compound & method & remark & thermodynamic threshold energy at 0 K [eV] \\
\hline
the gas-phase ion-pair formation e⁻ + SeH(CF3) → SeH⁻ + CF3⁺ + e⁻ & PBE0-D3(BJ)//ωB97X-D3(BJ) & not checked against measurements & 9.63 \\
gas-phase ion-pair formation e⁻ + TiCp(NH2)2 → TiCp(NH2)⁺ + NH2⁻ + e⁻ & PBE0-D3(BJ)//ωB97X-D3(BJ) & not checked against measurements & 9.21 \\
gas-phase dissociative electron attachment e⁻ + SiEt(NMe2)3 → Si(NMe2)3⁻ + C2H5 & PBE0-D3(BJ)//ωB97X-D3(BJ) & not checked against measurements & 2.65 \\
gas-phase dissociative electron attachment e⁻ + FeCpH → FeH + Cp⁻ & CCSD(T)//ωB97X-D3(BJ) & not checked against measurements; spin-contaminated & 2.26 \\
gas-phase ion-pair formation e⁻ + Ir(OMe) → Ir⁻ + OCH3⁺ (rearranged) + e⁻ & PBE0-D3(BJ)//ωB97X-D3(BJ) & not checked against measurements & 8.62 \\
gas-phase dissociative ionization e⁻ + Hf(MeCp)Me → Hf(MeCp) + CH3⁺ + 2 e⁻ & r2SCAN-D4//ωB97X-D3(BJ) & not checked against measurements & 13.13 \\
electron-attachment-induced fragmentation of vapor-phase TaOBr into TaO⁻ and neutral Br & PBE0-D3(BJ)//ωB97X-D3(BJ) & not checked against measurements; a ground state's spin is unsure & 2.95 \\
the gas-phase dissociative electron attachment e⁻ + TiCl → Ti + Cl⁻ & CCSD(T)//ωB97X-D3(BJ) & not checked against measurements; a ground state's spin is unsure & 0.70 \\
process NCl$_{2}$Br(g) + e⁻ → NClBr(g) + Cl⁺(g) + 2e⁻ & ωB97M-V//ωB97X-D3(BJ) & not checked against measurements & 14.54 \\
gas-phase dissociative ionization e⁻ + Mg(NEt2)(OH) → Mg(NEt2)⁺ (rearranged) + OH + 2 e⁻ & PBE0-D3(BJ)//ωB97X-D3(BJ) & not checked against measurements & 11.11 \\
formation of the Ir(PF$_{3}$)⁺/PF$_{3}$⁻ ion pair in electron collisions with free Ir(PF$_{3}$)$_{2}$ molecules & r2SCAN-D4//ωB97X-D3(BJ) & not checked against measurements; includes a large, rough spin-orbit shift & 10.25 \\
dissociative electron ionisation of isolated Ge(NH$_{2}$)$_{3}$ (products: Ge(NH$_{2}$)$_{2}$, NH$_{2}$⁺, 2 e⁻) & CCSD(T)//ωB97X-D3(BJ) & not checked against measurements & 12.57 \\
the gas-phase dissociative ionization e⁻ + GaMe3(PH3) → GaMe3 + PH3⁺ + 2 e⁻ & r2SCAN-D4//ωB97X-D3(BJ) & not checked against measurements & 10.01 \\
electron-attachment-induced fragmentation of vapor-phase SiOF(OH) into SiO(OH)⁻ and neutral F & r2SCAN-D4//ωB97X-D3(BJ) & not checked against measurements & 3.84 \\
gas-phase ion-pair formation e⁻ + In(C5Me5)Me → InMe⁺ + C5Me5⁻ + e⁻ & r2SCAN-D4//ωB97X-D3(BJ) & not checked against measurements & 7.10 \\
gas-phase dissociative electron attachment e⁻ + RuMe3 → RuMe2 + CH3⁻ & CCSD(T)//ωB97X-D3(BJ) & not checked against measurements & 2.44 \\